Relaxed structures from a DFT study of V at the coincidence interface of Mo(110) with bcc Ta(110)

They can include metastable forms and reference structures, such as a clean host or a free molecule. Learned potentials proposed many of the starting structures, and made any amorphous part.

A periodic cell (Mo54Ta32V), relaxed in r2SCAN with the first 17 atoms held:
87
Lattice="8.1857 0 0 -2.7286 7.7175 0 -0.6268 1.2572 22.9193" pbc="T T T"
Ta 3.364 1.287 19.558
Ta 6.138 2.074 19.581
Ta 0.764 3.126 19.567
Ta 3.575 4.18 19.581
Ta -1.836 4.964 19.558
Ta 0.819 6.128 19.581
Ta 3.491 6.987 19.611
Ta -2.021 7.843 19.581
Mo 5.173 5.881 21.932
Mo 1.683 8.348 21.932
Mo 3.439 3.192 22.01
Mo 6.141 3.328 22.01
Mo -0.281 5.822 22.01
Mo 2.494 5.797 21.977
Mo -1.053 8.415 22.01
Mo 4.36 8.436 21.977
Mo 0.693 3.268 22.154
Mo 0.418 0.719 1.312
Mo 3.184 0.692 1.302
Mo 5.889 0.717 1.312
Mo -0.531 3.322 1.304
Mo 2.237 3.29 1.311
Mo 4.955 3.299 1.32
Mo -1.41 5.875 1.315
Mo 1.336 5.852 1.312
Mo 4.058 5.864 1.29
Mo 1.331 2.007 3.526
Mo 4.058 2.009 3.525
Mo 6.786 2.004 3.527
Mo 0.421 4.581 3.525
Mo 3.147 4.579 3.532
Mo 5.868 4.581 3.528
Mo -0.492 7.149 3.521
Mo 2.242 7.148 3.528
Mo 4.965 7.15 3.535
Mo 0.418 0.721 5.758
Mo 3.149 0.72 5.762
Mo 5.875 0.719 5.757
Mo -0.492 3.295 5.757
Mo 2.243 3.301 5.77
Mo 4.96 3.298 5.766
Mo -1.399 5.867 5.76
Mo 1.337 5.861 5.766
Mo 4.053 5.86 5.769
Mo 1.335 2.018 7.977
Mo 4.052 2.013 7.973
Mo 6.785 2.007 7.981
Mo 0.427 4.584 7.976
V 3.147 4.579 7.979
Mo 5.869 4.583 7.979
Mo 2.241 7.142 7.974
Mo 4.964 7.143 7.979
Mo -0.487 7.155 7.964
Mo 0.436 0.702 10.18
Mo 3.149 0.722 10.179
Mo 5.88 0.715 10.184
Mo -0.481 3.287 10.178
Mo 2.235 3.304 10.171
Mo 4.962 3.308 10.188
Mo -1.402 5.86 10.177
Mo 1.312 5.869 10.175
Mo 4.038 5.865 10.164
Mo 5.801 4.477 12.43
Ta 6.898 1.946 12.47
Ta 1.417 1.997 12.527
Ta 4.119 2.098 12.462
Ta 0.292 4.562 12.499
Ta 3.052 4.667 12.474
Ta 4.997 7.027 12.482
Ta 2.201 7.234 12.527
Ta -0.498 7.136 12.566
Ta -1.85 5.192 14.928
Ta 3.402 1.087 14.972
Ta 6.065 2.184 15.029
Ta 0.711 3.162 15.025
Ta 3.587 3.97 15.032
Ta 0.912 5.981 14.965
Ta 3.558 6.935 15.011
Ta -2.054 8.053 14.964
Ta 7.55 1.195 17.285
Ta 2.091 2.157 17.291
Ta 4.859 3.116 17.265
Ta -0.578 4.093 17.265
Ta 2.166 5.054 17.291
Ta 4.89 6.022 17.265
Ta -0.596 6.98 17.273
Ta 2.113 7.928 17.278

A slab (Mo54Ta32V), relaxed in r2SCAN with the first 17 atoms held:
87
Lattice="8.1857 0 0 -2.7286 7.7175 0 0 0 35.09" pbc="T T F"
Ta 0.708 0.125 13.314
Ta 3.364 1.287 13.292
Ta 6.138 2.074 13.314
Ta 0.764 3.126 13.301
Ta 3.575 4.18 13.314
Ta 6.35 4.964 13.292
Ta 0.819 6.128 13.314
Ta 3.491 6.987 13.344
Mo 4.412 0.63 15.666
Mo 1.676 0.697 15.743
Mo 7.089 0.718 15.71
Mo 3.439 3.192 15.743
Mo 6.141 3.328 15.743
Mo -0.281 5.822 15.743
Mo 2.494 5.797 15.71
Mo 5.173 5.881 15.666
Mo 0.693 3.268 15.888
Ta 4.871 0.215 6.508
Ta 7.597 1.195 6.509
Ta 2.141 2.145 6.512
Ta 4.862 3.117 6.508
Ta -0.602 4.087 6.508
Ta 2.131 5.036 6.511
Ta 4.853 6.017 6.505
Ta -0.597 6.976 6.507
Ta 0.762 0.216 8.708
Ta 3.49 1.192 8.712
Ta 6.222 2.143 8.707
Ta 0.769 3.117 8.717
Ta 3.502 4.09 8.711
Ta 6.234 5.041 8.707
Ta 0.777 6.018 8.709
Ta 3.498 6.975 8.706
Ta 4.85 0.234 11.01
Ta 7.582 1.181 11.013
Ta 2.122 2.16 11.031
Ta 4.867 3.118 11.015
Ta -0.584 4.075 11.019
Ta 2.135 5.059 11.021
Ta 4.874 6.005 11.006
Ta -0.597 6.973 11.014
Mo 2.559 1.948 17.947
Mo 3.432 7.12 17.945
Mo -0.209 1.978 17.962
Mo 5.263 1.973 17.96
Mo 1.61 4.548 17.961
Mo -1.163 4.579 17.957
Mo 4.327 4.555 17.969
Mo -2.036 7.135 17.966
Mo 0.71 7.108 17.963
Mo 1.605 0.684 20.172
Mo 4.338 0.691 20.18
Mo 7.069 0.693 20.184
Mo 0.707 3.259 20.175
Mo 3.431 3.267 20.175
Mo 6.157 3.262 20.177
Mo -0.207 5.839 20.174
Mo 2.521 5.837 20.184
Mo 5.243 5.84 20.186
Mo -0.207 1.975 22.414
Mo 2.517 1.971 22.438
Mo 5.25 1.976 22.402
Mo 4.338 4.547 22.4
Mo -1.117 4.552 22.405
Mo 1.607 4.554 22.403
Mo -2.018 7.134 22.412
Mo 0.699 7.127 22.412
Mo 3.43 7.124 22.405
V 1.631 0.719 24.609
Mo 4.353 0.675 24.646
Mo 7.082 0.705 24.633
Mo 3.407 3.231 24.614
Mo 0.681 3.272 24.647
Mo 6.15 3.255 24.64
Mo 2.513 5.822 24.64
Mo 5.253 5.846 24.607
Mo -0.203 5.853 24.634
Mo 2.51 1.961 26.689
Mo -0.231 1.997 26.768
Mo 5.277 1.952 26.785
Mo 4.34 4.549 26.787
Mo 1.579 4.57 26.783
Mo -2.011 7.15 26.755
Mo 0.723 7.109 26.771
Mo -1.141 4.571 26.872
Mo 3.452 7.111 26.875
Mo 5.253 5.861 28.556

A slab (Mo54Ta32V), relaxed in r2SCAN with the first 17 atoms held:
87
Lattice="8.1857 0 0 -2.7286 7.7175 0 0 0 35.09" pbc="T T F"
Ta 0.708 0.125 13.314
Ta 3.364 1.287 13.292
Ta 6.138 2.074 13.314
Ta 0.764 3.126 13.301
Ta 3.575 4.18 13.314
Ta 6.35 4.964 13.292
Ta 0.819 6.128 13.314
Ta 3.491 6.987 13.344
Mo 4.412 0.63 15.666
Mo 1.676 0.697 15.743
Mo 7.089 0.718 15.71
Mo 3.439 3.192 15.743
Mo 6.141 3.328 15.743
Mo -0.281 5.822 15.743
Mo 2.494 5.797 15.71
Mo 5.173 5.881 15.666
Mo 0.693 3.268 15.888
Ta 4.871 0.215 6.508
Ta 7.596 1.195 6.509
Ta 2.141 2.146 6.512
Ta 4.862 3.117 6.508
Ta -0.602 4.087 6.508
Ta 2.13 5.037 6.511
Ta 4.853 6.017 6.505
Ta -0.597 6.976 6.507
Ta 0.762 0.216 8.708
Ta 3.49 1.193 8.712
Ta 6.222 2.143 8.707
Ta 0.769 3.117 8.717
Ta 3.501 4.09 8.711
Ta 6.233 5.041 8.707
Ta 0.777 6.018 8.709
Ta 3.498 6.975 8.706
Ta 4.849 0.234 11.01
Ta 7.581 1.182 11.013
Ta 2.122 2.16 11.031
Ta 4.866 3.118 11.015
Ta -0.585 4.075 11.018
Ta 2.135 5.059 11.021
Ta 4.873 6.005 11.005
Ta -0.598 6.973 11.014
Mo 2.561 1.95 17.946
Mo 3.433 7.121 17.945
Mo -0.207 1.979 17.963
Mo 5.266 1.975 17.958
Mo 1.611 4.549 17.958
Mo -1.161 4.58 17.957
Mo 4.328 4.556 17.971
Mo -2.035 7.135 17.966
Mo 0.712 7.109 17.963
Mo 1.608 0.685 20.17
Mo 4.34 0.693 20.18
Mo 7.069 0.694 20.184
Mo 0.71 3.26 20.176
Mo 3.435 3.27 20.171
Mo 6.159 3.263 20.177
Mo -0.204 5.838 20.174
Mo 2.522 5.838 20.184
Mo 5.245 5.84 20.184
Mo -0.209 1.981 22.408
Mo 2.526 1.979 22.436
Mo 5.253 1.979 22.41
Mo 4.342 4.55 22.407
Mo -1.111 4.551 22.407
Mo 1.612 4.555 22.411
Mo -2.021 7.127 22.398
Mo 0.707 7.125 22.407
Mo 3.429 7.128 22.406
Mo 1.624 0.708 24.625
Mo 7.083 0.701 24.647
Mo 3.418 3.242 24.634
Mo 6.154 3.254 24.647
Mo 2.515 5.823 24.647
Mo 5.247 5.834 24.603
Mo -0.203 5.852 24.647
Mo 4.365 0.675 24.664
Mo 0.68 3.28 24.663
Mo 2.521 1.973 26.72
V -2.024 7.126 26.702
Mo -0.231 1.988 26.791
Mo 5.289 1.962 26.798
Mo 1.589 4.582 26.796
Mo 4.356 4.566 26.801
Mo 0.719 7.104 26.791
Mo -1.138 4.596 26.867
Mo 3.482 7.117 26.872
Mo 5.341 5.972 28.501

A slab (Mo54Ta32V), relaxed in r2SCAN with the first 17 atoms held:
87
Lattice="8.1857 0 0 -2.7286 7.7175 0 0 0 35.09" pbc="T T F"
Ta 0.708 0.125 13.314
Ta 3.364 1.287 13.292
Ta 6.138 2.074 13.314
Ta 0.764 3.126 13.301
Ta 3.575 4.18 13.314
Ta 6.35 4.964 13.292
Ta 0.819 6.128 13.314
Ta 3.491 6.987 13.344
Mo 4.412 0.63 15.666
Mo 1.676 0.697 15.743
Mo 7.089 0.718 15.71
Mo 3.439 3.192 15.743
Mo 6.141 3.328 15.743
Mo -0.281 5.822 15.743
Mo 2.494 5.797 15.71
Mo 5.173 5.881 15.666
Mo 0.693 3.268 15.888
Ta 4.871 0.215 6.508
Ta 7.596 1.195 6.509
Ta 2.141 2.146 6.512
Ta 4.862 3.117 6.508
Ta -0.603 4.088 6.508
Ta 2.13 5.037 6.511
Ta 4.853 6.017 6.505
Ta -0.597 6.977 6.507
Ta 0.762 0.216 8.708
Ta 3.49 1.193 8.712
Ta 6.222 2.143 8.707
Ta 0.769 3.117 8.717
Ta 3.501 4.091 8.711
Ta 6.233 5.042 8.707
Ta 0.776 6.018 8.709
Ta 3.498 6.976 8.706
Ta 4.849 0.234 11.01
Ta 7.581 1.182 11.013
Ta 2.122 2.161 11.031
Ta 4.866 3.119 11.015
Ta -0.585 4.075 11.018
Ta 2.135 5.059 11.021
Ta 4.873 6.005 11.005
Ta -0.598 6.973 11.014
Mo 2.558 1.947 17.945
Mo 3.431 7.119 17.944
Mo -0.209 1.976 17.963
Mo 5.263 1.972 17.959
Mo 1.609 4.547 17.959
Mo -1.163 4.578 17.958
Mo 4.325 4.553 17.971
Mo -2.038 7.133 17.966
Mo 0.71 7.107 17.963
Mo 1.606 0.681 20.171
Mo 4.337 0.69 20.178
Mo 7.065 0.691 20.185
Mo 0.707 3.256 20.176
Mo 3.434 3.267 20.171
Mo 6.157 3.259 20.176
Mo -0.208 5.835 20.174
Mo 2.518 5.836 20.184
Mo 5.241 5.837 20.184
Mo -0.214 1.976 22.406
Mo 2.521 1.972 22.437
Mo 5.25 1.974 22.412
Mo -1.118 4.547 22.405
Mo 1.605 4.55 22.406
Mo 4.334 4.543 22.399
Mo -2.027 7.124 22.399
Mo 0.703 7.117 22.412
Mo 3.425 7.122 22.409
Mo 1.623 0.709 24.621
Mo 3.414 3.239 24.621
Mo 6.148 3.253 24.642
Mo -0.207 5.845 24.644
Mo 5.249 5.832 24.614
Mo 4.366 0.668 24.663
Mo 7.077 0.698 24.652
Mo 0.667 3.283 24.668
Mo 2.513 5.817 24.651
Mo 2.526 1.97 26.711
Mo -0.24 2.004 26.789
Mo 5.294 1.953 26.798
Mo 4.359 4.54 26.787
V -1.148 4.566 26.832
Mo 1.574 4.565 26.788
Mo -2.02 7.104 26.788
Mo 0.732 7.081 26.797
Mo 3.451 7.102 26.895
Mo 5.316 5.784 28.56

A slab (Mo55Ta32V, net moment 2.5 μB), relaxed in r2SCAN with the first 17 atoms held:
88
Lattice="8.1857 0 0 -2.7286 7.7175 0 0 0 35.09" pbc="T T F"
Ta 0.708 0.125 13.314
Ta 3.364 1.287 13.292
Ta 6.138 2.074 13.314
Ta 0.764 3.126 13.301
Ta 3.575 4.18 13.314
Ta 6.35 4.964 13.292
Ta 0.819 6.128 13.314
Ta 3.491 6.987 13.344
Mo 4.412 0.63 15.666
Mo 1.676 0.697 15.743
Mo 7.089 0.718 15.71
Mo 3.439 3.192 15.743
Mo 6.141 3.328 15.743
Mo -0.281 5.822 15.743
Mo 2.494 5.797 15.71
Mo 5.173 5.881 15.666
Mo 0.693 3.268 15.888
V 0.769 3.111 4.631
Ta 7.595 1.194 6.443
Ta 2.127 5.039 6.444
Ta 4.845 0.234 6.463
Ta 4.862 3.117 6.464
Ta 4.875 5.999 6.46
Ta -0.599 6.978 6.464
Ta 2.163 2.133 6.561
Ta -0.624 4.103 6.556
Ta 0.758 0.211 8.699
Ta 3.507 1.181 8.738
Ta 6.217 2.139 8.698
Ta 3.505 4.096 8.701
Ta 6.215 5.054 8.733
Ta 0.777 6.024 8.7
Ta 3.497 6.976 8.665
Ta 0.768 3.119 8.778
Ta 4.855 0.231 11.003
Ta 7.581 1.182 11.01
Ta 2.12 2.162 11.035
Ta 4.866 3.119 11.011
Ta -0.585 4.076 11.022
Ta 2.134 5.059 11.018
Ta 4.867 6.01 10.998
Ta -0.599 6.974 11.009
Mo 2.559 1.948 17.946
Mo 3.431 7.12 17.946
Mo -0.209 1.977 17.963
Mo 5.264 1.973 17.959
Mo 1.609 4.548 17.959
Mo -1.162 4.579 17.957
Mo 4.326 4.554 17.971
Mo -2.038 7.133 17.966
Mo 0.71 7.108 17.963
Mo 1.606 0.683 20.17
Mo 4.338 0.69 20.181
Mo 7.067 0.691 20.184
Mo 0.707 3.258 20.177
Mo 3.433 3.269 20.171
Mo 6.157 3.261 20.177
Mo -0.207 5.836 20.174
Mo 2.52 5.836 20.184
Mo 5.243 5.838 20.184
Mo -0.214 1.977 22.408
Mo 2.521 1.974 22.435
Mo 5.25 1.973 22.406
Mo -1.118 4.549 22.411
Mo 4.337 4.544 22.402
Mo 1.606 4.553 22.408
Mo -2.025 7.124 22.403
Mo 0.704 7.12 22.406
Mo 3.428 7.121 22.41
Mo 1.624 0.709 24.624
Mo 7.076 0.702 24.647
Mo 3.416 3.24 24.624
Mo 6.149 3.252 24.646
Mo -0.204 5.847 24.648
Mo 2.512 5.82 24.647
Mo 5.246 5.836 24.624
Mo 4.362 0.673 24.659
Mo 0.677 3.278 24.659
Mo 2.521 1.974 26.72
Mo 5.28 1.949 26.8
Mo -0.243 2.003 26.796
Mo 4.336 4.542 26.802
Mo 1.575 4.569 26.797
Mo -2.028 7.126 26.803
Mo 0.733 7.099 26.801
Mo -1.139 4.564 26.89
Mo 3.447 7.106 26.893
Mo 5.243 5.836 28.589

A slab (Mo54Ta32V, net moment 2 μB), relaxed in r2SCAN with the first 17 atoms held:
87
Lattice="8.1857 0 0 -2.7286 7.7175 0 0 0 35.09" pbc="T T F"
Ta 0.708 0.125 13.314
Ta 3.364 1.287 13.292
Ta 6.138 2.074 13.314
Ta 0.764 3.126 13.301
Ta 3.575 4.18 13.314
Ta 6.35 4.964 13.292
Ta 0.819 6.128 13.314
Ta 3.491 6.987 13.344
Mo 4.412 0.63 15.666
Mo 1.676 0.697 15.743
Mo 7.089 0.718 15.71
Mo 3.439 3.192 15.743
Mo 6.141 3.328 15.743
Mo -0.281 5.822 15.743
Mo 2.494 5.797 15.71
Mo 5.173 5.881 15.666
Mo 0.693 3.268 15.888
Ta 4.87 0.216 6.508
Ta 7.596 1.196 6.509
Ta 2.14 2.147 6.512
Ta 4.861 3.118 6.508
Ta -0.603 4.088 6.508
Ta 2.13 5.037 6.511
Ta 4.852 6.018 6.506
Ta -0.598 6.977 6.507
Ta 0.761 0.217 8.708
Ta 3.489 1.193 8.712
Ta 6.221 2.144 8.707
Ta 0.768 3.118 8.717
Ta 3.501 4.091 8.711
Ta 6.233 5.042 8.708
Ta 0.776 6.019 8.71
Ta 3.498 6.976 8.706
Ta 4.849 0.234 11.01
Ta 7.581 1.182 11.013
Ta 2.122 2.161 11.031
Ta 4.866 3.119 11.015
Ta -0.585 4.076 11.019
Ta 2.135 5.06 11.021
Ta 4.873 6.006 11.006
Ta -0.598 6.973 11.014
Mo 2.556 1.945 17.948
Mo 3.428 7.117 17.943
Mo -0.212 1.973 17.964
Mo 5.261 1.97 17.96
Mo 1.607 4.545 17.96
Mo -1.165 4.575 17.956
Mo 4.323 4.551 17.97
Mo -2.04 7.13 17.965
Mo 0.707 7.105 17.964
Mo 1.603 0.68 20.172
Mo 4.336 0.684 20.178
Mo 7.063 0.686 20.184
Mo 0.7 3.254 20.174
Mo 3.428 3.262 20.172
Mo 6.153 3.256 20.177
Mo -0.212 5.831 20.174
Mo 2.516 5.831 20.184
Mo 5.238 5.833 20.182
Mo -0.218 1.968 22.409
Mo 2.515 1.968 22.423
Mo 5.243 1.969 22.408
Mo -1.123 4.542 22.41
Mo 1.603 4.545 22.409
Mo 4.333 4.54 22.406
Mo -2.031 7.115 22.407
Mo 0.696 7.115 22.407
Mo 3.422 7.116 22.409
Mo 1.613 0.695 24.636
Mo 7.064 0.693 24.646
Mo 3.415 3.241 24.636
Mo 6.149 3.247 24.645
Mo -0.21 5.834 24.646
Mo 2.505 5.819 24.645
Mo 5.24 5.829 24.629
Mo 4.346 0.673 24.654
Mo 0.681 3.264 24.655
Mo 2.515 1.966 26.741
Mo 5.266 1.948 26.796
Mo -0.241 1.989 26.792
Mo 4.33 4.535 26.794
Mo -1.143 4.555 26.845
Mo 1.578 4.557 26.792
Mo -2.034 7.119 26.795
Mo 0.718 7.096 26.796
Mo 3.438 7.101 26.847
V 5.237 5.827 28.678

A slab (Mo55Ta32V), relaxed in r2SCAN with the first 17 atoms held:
88
Lattice="8.1857 0 0 -2.7286 7.7175 0 0 0 35.09" pbc="T T F"
Ta 0.708 0.125 13.314
Ta 3.364 1.287 13.292
Ta 6.138 2.074 13.314
Ta 0.764 3.126 13.301
Ta 3.575 4.18 13.314
Ta 6.35 4.964 13.292
Ta 0.819 6.128 13.314
Ta 3.491 6.987 13.344
Mo 4.412 0.63 15.666
Mo 1.676 0.697 15.743
Mo 7.089 0.718 15.71
Mo 3.439 3.192 15.743
Mo 6.141 3.328 15.743
Mo -0.281 5.822 15.743
Mo 2.494 5.797 15.71
Mo 5.173 5.881 15.666
Mo 0.693 3.268 15.888
Ta 4.87 0.216 6.508
Ta 7.596 1.196 6.509
Ta 2.14 2.147 6.512
Ta 4.861 3.118 6.508
Ta -0.602 4.088 6.508
Ta 2.13 5.038 6.511
Ta 4.852 6.018 6.506
Ta -0.597 6.977 6.507
Ta 0.761 0.217 8.709
Ta 3.49 1.193 8.712
Ta 6.221 2.144 8.707
Ta 0.769 3.118 8.717
Ta 3.501 4.091 8.711
Ta 6.233 5.042 8.707
Ta 0.776 6.019 8.71
Ta 3.498 6.976 8.706
Ta 4.849 0.235 11.01
Ta 7.58 1.182 11.014
Ta 2.122 2.161 11.031
Ta 4.866 3.119 11.015
Ta -0.585 4.076 11.019
Ta 2.135 5.06 11.021
Ta 4.873 6.006 11.006
Ta -0.598 6.973 11.014
Mo 2.559 1.948 17.948
Mo 3.429 7.118 17.945
Mo -0.211 1.975 17.965
Mo 5.263 1.972 17.962
Mo 1.608 4.547 17.957
Mo -1.163 4.577 17.955
Mo 4.327 4.553 17.97
Mo -2.039 7.132 17.968
Mo 0.707 7.107 17.962
Mo 1.605 0.682 20.172
Mo 4.338 0.688 20.18
Mo 7.066 0.69 20.187
Mo 0.703 3.256 20.174
Mo 3.426 3.269 20.174
Mo 6.155 3.259 20.175
Mo -0.205 5.833 20.176
Mo 2.521 5.838 20.182
Mo 5.242 5.835 20.182
Mo -0.216 1.979 22.404
Mo 2.522 1.972 22.424
Mo 5.247 1.974 22.405
Mo -1.122 4.549 22.41
Mo 1.605 4.55 22.424
Mo 4.341 4.541 22.404
Mo -2.023 7.121 22.405
Mo 0.7 7.121 22.402
Mo 3.423 7.115 22.405
Mo 1.626 0.712 24.62
Mo 4.342 0.68 24.649
Mo 7.075 0.694 24.625
Mo 3.434 3.243 24.636
Mo 0.691 3.277 24.643
Mo 2.504 5.806 24.628
Mo 5.24 5.829 24.632
Mo 6.154 3.263 24.662
Mo -0.217 5.84 24.653
Mo -0.242 1.922 26.823
Mo 2.549 1.977 26.757
Mo 5.252 1.986 26.847
Mo 1.577 4.537 26.757
Mo 4.362 4.593 26.842
Mo -1.984 7.135 26.845
Mo 0.702 7.121 26.82
Mo 3.382 7.111 26.836
Mo -1.125 4.525 26.858
V 7.117 0.449 28.724
Mo 5.168 6.068 28.764

A slab (Mo55Ta32V, net moment 2.5 μB), relaxed in r2SCAN with the first 17 atoms held:
88
Lattice="8.1857 0 0 -2.7286 7.7175 0 0 0 35.09" pbc="T T F"
Ta 0.708 0.125 13.314
Ta 3.364 1.287 13.292
Ta 6.138 2.074 13.314
Ta 0.764 3.126 13.301
Ta 3.575 4.18 13.314
Ta 6.35 4.964 13.292
Ta 0.819 6.128 13.314
Ta 3.491 6.987 13.344
Mo 4.412 0.63 15.666
Mo 1.676 0.697 15.743
Mo 7.089 0.718 15.71
Mo 3.439 3.192 15.743
Mo 6.141 3.328 15.743
Mo -0.281 5.822 15.743
Mo 2.494 5.797 15.71
Mo 5.173 5.881 15.666
Mo 0.693 3.268 15.888
Ta 4.87 0.215 6.508
Ta 7.596 1.195 6.509
Ta 2.141 2.145 6.512
Ta 4.862 3.117 6.508
Ta -0.603 4.087 6.508
Ta 2.13 5.036 6.511
Ta 4.852 6.017 6.506
Ta -0.597 6.976 6.507
Ta 0.762 0.216 8.708
Ta 3.49 1.192 8.712
Ta 6.221 2.143 8.707
Ta 0.769 3.117 8.717
Ta 3.501 4.09 8.711
Ta 6.233 5.041 8.708
Ta 0.776 6.018 8.709
Ta 3.498 6.975 8.706
Ta 4.849 0.233 11.01
Ta 7.581 1.181 11.013
Ta 2.121 2.16 11.031
Ta 4.866 3.118 11.015
Ta -0.585 4.075 11.019
Ta 2.135 5.059 11.021
Ta 4.873 6.005 11.006
Ta -0.598 6.973 11.014
Mo 2.558 1.947 17.949
Mo 3.43 7.119 17.944
Mo -0.21 1.976 17.964
Mo 5.264 1.972 17.959
Mo 1.608 4.548 17.958
Mo -1.162 4.577 17.956
Mo 4.326 4.554 17.971
Mo -2.039 7.132 17.966
Mo 0.709 7.108 17.965
Mo 1.606 0.685 20.172
Mo 4.339 0.688 20.182
Mo 7.067 0.69 20.184
Mo 0.704 3.258 20.178
Mo 3.431 3.266 20.168
Mo 6.155 3.262 20.178
Mo -0.208 5.836 20.174
Mo 2.52 5.834 20.186
Mo 5.244 5.839 20.18
Mo -0.216 1.979 22.411
Mo 2.52 1.974 22.426
Mo 5.252 1.972 22.402
Mo -1.118 4.547 22.414
Mo 4.336 4.544 22.41
Mo 1.604 4.553 22.404
Mo -2.027 7.121 22.396
Mo 0.706 7.119 22.409
Mo 3.426 7.121 22.412
Mo 1.621 0.706 24.601
Mo 7.068 0.697 24.643
Mo 3.424 3.252 24.616
Mo -0.205 5.838 24.643
Mo 5.243 5.831 24.612
Mo 4.36 0.681 24.66
Mo 6.155 3.248 24.653
Mo 0.685 3.278 24.66
Mo 2.505 5.824 24.654
Mo -0.207 1.998 26.834
Mo 2.533 1.993 26.768
Mo 5.284 1.951 26.818
Mo 4.333 4.538 26.796
Mo 1.574 4.574 26.812
Mo -2.03 7.12 26.794
Mo 0.718 7.134 26.837
Mo -1.132 4.546 26.885
Mo 3.428 7.107 26.891
Mo 5.237 5.842 28.594
V 1.6 0.682 28.718

A slab (Mo54Ta32V, net moment 0.3 μB), relaxed in r2SCAN with the first 17 atoms held:
87
Lattice="8.1857 0 0 -2.7286 7.7175 0 0 0 35.09" pbc="T T F"
Ta 0.708 0.125 13.314
Ta 3.364 1.287 13.292
Ta 6.138 2.074 13.314
Ta 0.764 3.126 13.301
Ta 3.575 4.18 13.314
Ta 6.35 4.964 13.292
Ta 0.819 6.128 13.314
Ta 3.491 6.987 13.344
Mo 4.412 0.63 15.666
Mo 1.676 0.697 15.743
Mo 7.089 0.718 15.71
Mo 3.439 3.192 15.743
Mo 6.141 3.328 15.743
Mo -0.281 5.822 15.743
Mo 2.494 5.797 15.71
Mo 5.173 5.881 15.666
Mo 0.693 3.268 15.888
Ta 4.871 0.215 6.508
Ta 7.596 1.195 6.509
Ta 2.141 2.146 6.512
Ta 4.862 3.117 6.508
Ta -0.602 4.087 6.508
Ta 2.13 5.037 6.511
Ta 4.853 6.017 6.505
Ta -0.597 6.976 6.507
Ta 0.762 0.216 8.708
Ta 3.49 1.192 8.712
Ta 6.222 2.143 8.707
Ta 0.769 3.117 8.717
Ta 3.502 4.09 8.711
Ta 6.233 5.041 8.707
Ta 0.777 6.018 8.709
Ta 3.498 6.975 8.706
Ta 4.85 0.234 11.01
Ta 7.581 1.181 11.013
Ta 2.122 2.16 11.031
Ta 4.867 3.118 11.015
Ta -0.584 4.075 11.019
Ta 2.135 5.059 11.021
Ta 4.873 6.005 11.006
Ta -0.598 6.973 11.014
Mo 2.558 1.948 17.946
Mo 3.431 7.12 17.946
Mo -0.209 1.977 17.961
Mo 5.263 1.973 17.959
Mo 1.609 4.547 17.959
Mo -1.163 4.579 17.957
Mo 4.325 4.554 17.969
Mo -2.038 7.133 17.966
Mo 0.71 7.108 17.964
Mo 1.605 0.684 20.17
Mo 4.337 0.69 20.182
Mo 7.065 0.691 20.185
Mo 0.706 3.259 20.178
Mo 3.434 3.268 20.172
Mo 6.157 3.26 20.173
Mo -0.208 5.836 20.174
Mo 2.52 5.835 20.183
Mo 5.244 5.837 20.185
Mo -0.216 1.979 22.409
Mo 2.518 1.975 22.436
Mo 5.249 1.972 22.413
Mo -1.118 4.549 22.416
Mo 4.338 4.542 22.402
Mo 1.608 4.551 22.405
Mo -2.026 7.125 22.401
Mo 0.703 7.119 22.402
Mo 3.429 7.12 22.406
Mo 1.627 0.707 24.628
Mo 7.077 0.701 24.644
Mo 3.413 3.241 24.628
Mo 6.149 3.251 24.647
Mo -0.2 5.848 24.642
Mo 2.511 5.824 24.646
Mo 5.245 5.836 24.622
Mo 4.36 0.668 24.656
Mo 0.678 3.277 24.659
Mo 2.516 1.973 26.711
V 0.739 7.089 26.733
Mo 5.271 1.926 26.793
Mo -0.247 2.003 26.799
Mo 4.344 4.546 26.802
Mo 1.58 4.584 26.794
Mo -2.03 7.134 26.785
Mo -1.118 4.574 26.88
Mo 3.444 7.101 26.876
Mo 5.287 5.82 28.579
